crystal	system	method	restoring force F acting on the recoiling F atom at 10.26 fs [eV/Å]	restoring force F acting on the recoiling F atom at 23.44 fs [eV/Å]	restoring force F acting on the recoiling F atom at 40.62 fs [eV/Å]	restoring force F acting on the recoiling F atom at 60.23 fs [eV/Å]	restoring force F acting on the recoiling F atom at 79.84 fs [eV/Å]
monolayer of MoS2, then modified (added F: 1.4 per nm²)	recoil ejection of F from the surface, kick along the outward normal to the F atom, which has 1 F-S bond to the surface and is outermost, 1.40 nm² cell at 0 K, one trajectory after a recoil of 2.715 eV	r2SCAN molecular dynamics	1.74	1.43	0.56	0.09	0.08